Calculated properties

Calculations on CaAgSeBr [R-3m] with rVV10 yield a wavenumber of the lowest-lying optical phonon at the Brillouin zone centre (negative if imaginary) of 37.36 cm⁻¹. With HSE12s, we obtain for Ge4SSeTe2 [R3m] (-0.5% biaxial strain in the (0001) plane) an atomic volume of 24.6 Å³/atom. With rev-vdW-DF2, we obtain for LiBaBi [P$\bar{6}$m2] an enthalpy of formation of -0.82 eV per atom. With r2SCANh, we obtain for MgAs$_{4}$ [P2$_{1}$/c] a theoretical E$_{gap}$ of 0.80 eV. With DFT-PBEsol, we obtain for Hf$_{2}$Zr$_{3}$Cu [P4/mmm] a single-crystal elastic constant C33 of 143.7 GPa, a single-crystal elastic constant C44 of 62.70 GPa, a direction-averaged ω$_{p}$ of 4.102 eV, an unscreened plasma energy in the basal plane of 4.512 eV, an ω$_{p}$ ∥ c of 3.125 eV and an orientationally averaged ρλ figure of merit of 10.94 10⁻¹⁶ Ω m². Calculations on Ti2CN [P63/mmc] with rSCAN yield a theoretical E$_{gap}$ of 0.00 eV. With rev-vdW-DF2, we obtain for Heusler LiRh$_{2}$Si a wavenumber of the lowest-lying optical phonon at the Brillouin zone centre (negative if imaginary) of 220.5 cm⁻¹. Calculations on Ti$_{3}$In [P4/mmm] with DFT-PBEsol yield an intrinsic resistivity at 300 K of 36.2 micro-ohm cm. With Stillinger-Weber (force field), we obtain for CdHg$_{2}$Zn$_{2}$Se$_{5}$ [R3m] (+3.6% biaxial strain in the (0001) plane, other dimensions held) (remark: without LO-TO splitting) a highest phonon wavenumber at q = 0 (without LO–TO splitting) of 294 cm⁻¹. Calculations on CuAl$_{6}$Ge$_{2}$ [P$\bar{6}$2m] with DFT-PBEsol yield a wavenumber of the lowest-lying optical phonon at the Brillouin zone centre (negative if imaginary) of 57.35 cm⁻¹. Calculations on Rb2PdH6 [Fm-3m] with DFT-PBEsol yield a bulk modulus B$_{0}$ of 15 GPa. With DFT (r2SCAN), we obtain for ZnCd$_{2}$Se$_{3}$ [P3m1] an atomic volume of 26.7 Å³/atom.